crystal, system, functional, remark, result
the reaction Si(CH3)2(N(CH3)2)* → N(CH3)2* + Si(CH3)2* on W(110), -, RPBE//rev-vdW-DF2, not checked against measurements, "surface reaction energy ΔE, each adsorbate in its own cell -0.17 eV"
CH2CH(CH2)O* → CH2CHCH2* + O* on Mo(321), -, r²SCAN+rVV10//rev-vdW-DF2, not checked against measurements, "surface reaction energy ΔE, each adsorbate in its own cell -1.70 eV"
"dried a-SiO2 with strained, exposed Si sites and 1.4 free OH/nm²", "reaction SnCl4 → SnCl3* + Cl*, lateral cell area: 1.45 nm²", rev-vdW-DF2//r²SCAN+rVV10, not checked against measurements; one patch of a glass that a learned potential made; the slab has a lower form, "ΔE, separated reactants → adsorbed products -1.00 eV"
amorphous HfO2 film surface with an areal OH density of 6.7/nm², "reaction O-H* + Hf(NMe2)4 → O-Hf(NMe2)3* + HNMe2 (Hf(NMe2)4 = tetrakis(dimethylamido)hafnium) at a full inhibitor layer of 1,2,4-triazole (bound by triazole + OH* → C2H2N3* + H2O; 4.2 per nm²), less one molecule per cell,, lateral cell area: 1.19 nm²", ωB97M-V//r²SCAN+rVV10, not checked against measurements; one patch of a glass that a learned potential made, "ΔE, separated reactants → adsorbed products -1.79 eV; net reaction energy with reactants and products at infinite separation -1.51 eV"
"amorphous Si3N4, surface groups: 4.3 NH2/nm² + 4.3 NH/nm²", "reaction C4H7O2* + H* → nPrCOOH at a full inhibitor layer of butanoic acid (bound by nPrCOOH + NH2* → C4H7O2* + NH3; 4.3 per nm²), lateral cell area: 1.16 nm²", rev-vdW-DF2//r²SCAN+rVV10, r2SCAN+rVV10 missed its lab check on layers' densities and losses; its edge-sharing tetrahedra may be unusually reactive; one patch of a glass that a learned potential made; the slab has a lower form, "energy change of reaction, with the products still adsorbed 2.43 eV; reaction energy with products at infinite separation 4.08 eV; byproduct desorption energy, E_des 1.65 eV"
OH-terminated a-WO3 (4.1 OH/nm²) as a model for tungsten native oxide, "reaction Ru(EtCp)2 → C14H17Ru* + H* (by C-H scission; Ru(EtCp)2 = bis(ethylcyclopentadienyl)ruthenium), lateral cell area: 1.46 nm²", rev-vdW-DF2//r²SCAN+rVV10, not checked against measurements; one patch of a glass that a learned potential made, "ΔE, separated reactants → adsorbed products 0.34 eV"
the reaction MoO2Cl2* + SiH3* → MoO2Cl* + SiH3Cl* on Si-terminated Mo5Si3(110), -, optB88-vdW//rev-vdW-DF2, this method puts whole depositions too far uphill, "surface reaction energy ΔE, each adsorbate in its own cell 0.12 eV"
bare ruthenium(0001), "reaction [C2F3O2]* + Ru(tmm)(CO)3 → [C2F3O2]Ru(tmm)(CO)2* + CO (Ru(tmm)(CO)3 = tricarbonyl(trimethylenemethane)ruthenium) at a full inhibitor layer of CF3COOH (bound by CF3COOH → C2O2F3* + ½ H2; 6.3 per nm²), less one molecule per cell,, lateral cell area: 1.57 nm²", rev-vdW-DF2//r²SCAN+rVV10, not checked against measurements, "ΔE, separated reactants → adsorbed products 2.46 eV"
reaction Ti(CH3CH(CH3)O)N* → TiN* + CH3CH(CH3)O* on N/Ti-terminated TiN(100), -, RPBE//rev-vdW-DF2, this method puts whole depositions too far uphill, "surface reaction energy ΔE, each adsorbate in its own cell 1.06 eV"
bare Cu(111), "reaction SiH(NMe2)3 → Si(NMe2)3* + H* (SiH(NMe2)3 = tris(dimethylamino)silane), 0.88 nm² cell", r²SCAN+rVV10, not checked against measurements, "energy of the adsorbed products relative to the separated reactants, with surface annealing -1.59 eV"
Si(001)-(2×1) with SB steps lacking rebonded edge atoms and H passivation away from the reaction site, "reaction Br* + H* → HBr(g) (recombinative desorption) at two neighbouring atoms of a step's edge (Si-Br and Ge-H), 4.73 nm² slab cell", HSE06-D3(BJ)//r²SCAN+rVV10, "not checked against measurements; a state with two lone dangling bonds may have a lower, spin-polarized form; its electronic state is in doubt", ΔE_rxn (separated products) 2.97 eV
"splitting of surface-bound SiBr2Cl2 into surface-bound SiBr2Cl and one chlorine adatom on the silicon/titanium-terminated (131) face of C54 TiSi2 (a-axis shortest, c-axis longest)", -, optB88-vdW//rev-vdW-DF2, not checked against measurements, "surface reaction energy ΔE, each adsorbate in its own cell -2.74 eV"
NiAl(110) with 6.5 Cl per nm² on its terrace, "etch step *AlCl + *Cl → AlCl2(g) (the Al is an adatom, and takes Cl from the terrace), 0.92 nm² cell", RPBE//r²SCAN+rVV10, not checked against measurements; the open-shell product is less sure, ΔE_rxn (to separated products) 1.68 eV; reaction energy of the product desorption step 1.99 eV; negative of the adsorption energy of the gaseous product in its most stable adsorbed form found 2.16 eV
"H-capped silicon (100)-(2×1) surface, one H on each atom of the dimers", "reaction GeH4 → GeH3* + H* (opening one of the surface's Si-Si bonds), lateral cell area: 1.18 nm²", ωB97M-V//r²SCAN+rVV10, not checked against measurements, "ΔE, separated reactants → adsorbed products -0.37 eV"
MoO2Br* decomposition to MoO2* + Br* over Mo/N-terminated β-Mo2N(001), -, RPBE//rev-vdW-DF2, this method puts whole depositions too far uphill, "surface reaction energy ΔE, each adsorbate in its own cell -0.41 eV"
reaction AlCpCl2* → AlCpCl* + Cl* on Al-terminated Al3Ta(110), -, RPBE//rev-vdW-DF2, this method puts whole depositions too far uphill, "surface reaction energy ΔE, each adsorbate in its own cell 0.33 eV"